With r²SCANh, we obtain for As substituting for P (AsP) in CoPO4 [Pnma] (As doping level: 25%) (remark: not the ground state) a calculated gap between filled and empty levels of 0.000 eV, a net spin moment of the cell of 14 μB and a largest spin moment on one atom of 3.170 μB.
Calculations on As substituting for In in PdIn [Pm-3m] (1 in 16) with DFT-PBEsol yield a density of states within about 0.4 eV of the Fermi level of 0.341 states/eV per atom.